Crystal; System; Theory; Remark; Hf 4f7/2 binding energy shift relative to Hf bonded to 4 N in gas-phase Hf(NEtMe)4 [eV]; Initial-state part of the Hf 4f7/2 binding-energy shift relative to Hf bonded to 4 N in gaseous Hf(NEtMe)4 [eV]; Final-state (screening) contribution to the Hf 4f7/2 core-level shift relative to Hf bonded to 4 N in gaseous Hf(NEtMe)4 [eV]
amorphous HfO2 with a surface OH density of 6.7 nm⁻²; "Hf atom (in C6H16HfN2; bonded to 2 N, and to 3 O of the surface) of the adsorbed product of the step O-H* + O-Hf(NEtMe)3* → (O)2Hf(NEtMe)2* + HNEtMe (earlier: Hf(NEtMe)4 binds at O-H and loses NEtMe as HNEtMe), coverage 0.84 per nm²"; r²SCAN ΔSCF on r²SCAN+rVV10 geometries; "not checked against measurements; one small patch, and a learned potential made the glass; the product may have lower forms; less sure for a transition metal in a compound"; 0.04; 0.76; -0.72